Computed values

Q: What does DFT-r2SCAN give for LiNpNSe [R-3m]?
A: The nearest-neighbour Np–N distance is 2.29 Å and the nearest-neighbour Li–Se distance is 2.43 Å.

Task: estimate the r²SCAN+rVV10 result for diammonium hexafluorotitanate [P-3m1].
Answer: in-plane electron effective mass m*ab 36 m0 and me* along c 32 m0

Q: What does DFT-r2SCAN give for HfGe [Fm-3m] (remark: metallic, and in good metals electrons carry most of the heat)?
A: The κe (Wiedemann–Franz, 300 K) is 30 W/mK, the K/μ is 2.09, the longitudinal wave velocity is 4.37 km/s, the S-wave velocity VS is 2.36 km/s, the Debye velocity is 2.63 km/s, the Debye temperature is 290 K and the minimum lattice contribution to the thermal conductivity is 0.69 W/mK.

Task: estimate the DFT-HSE06 result for Cm(OH)2Br [P21/m].
Answer: calculated Eg^dir 5.48 eV and calculated band gap with SOC 5.09 eV

Task: estimate the DFT-r2SCAN result for Sr2YbPaO6 [R-3m].
Answer: main component Vzz of the EFG tensor at Sr -0.43 ×10²¹ V/m², asymmetry parameter of the electric field gradient at Sr 0.00, Sr NQCC (absolute value) 3.16 MHz, highest Sr NQR frequency 0.526 MHz, main component Vzz of the EFG tensor at O -2.49 ×10²¹ V/m² and asymmetry parameter of the electric field gradient at O 0.23

Q: What does DFT-r2SCAN give for NdRuSi3 [I4mm]?
A: The intensity reflection coefficient at 450 nm is 55 %, the intensity reflection coefficient at 550 nm is 54 %, the intensity reflection coefficient at 633 nm is 54 % and the intensity reflection coefficient at 650 nm is 55 %.

Q: What does DFT-r2SCAN give for CaLaNi2Sb2 [P63/mmc]?
A: The Bader volume averaged over Ca sites is 14.4 Å³, the Bader volume averaged over La sites is 22.6 Å³, the Bader volume averaged over Ni sites is 19.2 Å³ and the Bader volume averaged over Sb sites is 32.1 Å³.

Q: What does DFT-r2SCAN give for CaBi2InO6 [R3]?
A: The pressure coefficient of the band gap dE_g/dP is 25.3 meV/GPa, the calculated change in band gap per unit volumetric strain is -2.82 eV, the calculated change in the smallest direct energy gap per unit volumetric strain is -0.95 eV, the volume scaling exponent of the magnetic moment is 0.14 and the bulk modulus B is 112 GPa.

Q: What does r²SCAN+rVV10 give for KPb2LaBr8 [P2/m]?
A: The hull distance is 80 meV atom⁻¹, the cohesive energy (E_coh) is 3.49 eV atom⁻¹, the mass density is 4.58 g/cc and the E_form (SOC) is -1.510 eV atom⁻¹.

Q: What does r²SCAN+U+rVV10 give for MnF5 [Pnma]?
A: The Curie point is 38 K, the TMF is 52 K, the θCW is 52 K, the magnon energy bandwidth is 26 meV, the spin-wave stiffness coefficient is 42 meV Å² and the exchange stiffness parameter is 0.44 pJ/m.

Task: estimate the r²SCAN+U result for Ra2Cr2Ti4O13 [C2/m].
Answer: mean net atomic charge of Ra from Bader analysis 1.68 e, mean net atomic charge of Cr from Bader analysis 1.87 e, mean net atomic charge of Ti from Bader analysis 2.34 e and mean net atomic charge of O from Bader analysis -1.27 e

Task: estimate the DFT-r2SCAN result for Y8AgIn3 [P63mc].
Answer: mean net atomic charge of Y from Bader analysis 1.27 e, mean net atomic charge of Ag from Bader analysis -2.75 e and mean net atomic charge of In from Bader analysis -2.46 e

Q: What does DFT-r2SCAN give for AcPd4H6 [P1]?
A: The N(EF) with SOC is 0.12 per eV per atom.

Q: What does DFT-r2SCAN give for La2RuAl3 [R-3m]?
A: The nearest-neighbour Ru–Al distance is 2.80 Å and the nearest-neighbour La–Al distance is 3.28 Å.

Task: estimate the r²SCAN+U result for MnFeO(BO3) [Pnma].
Answer: K/μ 2.57, longitudinal wave velocity 7.28 km/s, S-wave velocity VS 3.69 km/s, Debye velocity 4.13 km/s, Debye temperature 568 K and minimum lattice contribution to the thermal conductivity 1.7 W/mK

Task: estimate the DFT-r2SCAN result for La2ScAg3Sn4 [P-4m2].
Answer: 4d orbital population per Ag atom (occupied states) 9.8, Ag 4d-band center vs. EF (occupied states) -5.46 eV, 5s orbital population per Sn atom (occupied states) 1.5, Sn 5s-band center vs. EF (occupied states) -7.62 eV, 5p orbital population per Sn atom (occupied states) 3.1 and Sn 5p-band center vs. EF (occupied states) -2.66 eV

Q: What does r²SCAN+rVV10 give for C3H5ClCu2N4S [C2/c]?
A: The hull distance is 300 meV atom⁻¹, the cohesive energy (E_coh) is 4.21 eV atom⁻¹ and the mass density is 2.56 g/cc.

Task: estimate the DFT-r2SCAN result for EuPd(IO3)4 [P1].
Answer: resistivity × MFP, worst axis 648 ×10⁻¹⁶ Ω m² and spin polarisation of the current 100 %

Q: What does DFT-r2SCAN give for Ba2Zn5Sn [Cmcm]?
A: The μ_0M_s is 0.023 T and the spin polarisation P(EF) is 6 %.

Q: What does DFT-r2SCAN give for Cu6Zn2Al [C2/m]?
A: The nearest-neighbour Cu–Zn distance is 2.49 Å, the dNN(Cu–Cu) is 2.50 Å and the nearest-neighbour Cu–Al distance is 2.56 Å.

Q: What does DFT-r2SCAN give for La2Au4Ga3Bi [P-4m2]?
A: The calculated band-gap energy is 0.00 eV.

Task: estimate the DFT-r2SCAN result for Fe3Ni3Si2 [Pmmm].
Answer: main component Vzz of the EFG tensor at Si 0.83 ×10²¹ V/m² and asymmetry parameter of the electric field gradient at Si 0.64

Task: estimate the DFT-r2SCAN result for Zr2NiIn5 [P42/mnm].
Answer: Bader volume averaged over Zr sites 17.2 Å³, Bader volume averaged over Ni sites 15.8 Å³ and Bader volume averaged over In sites 24.2 Å³

Task: estimate the DFT-r2SCAN result for Ba2CuZn6Ga [R-3m].
Answer: CIE 1976 lightness 82, CIELAB a* -2, CIELAB yellow-blue coordinate b* 0.00 and chroma (C*ab) 2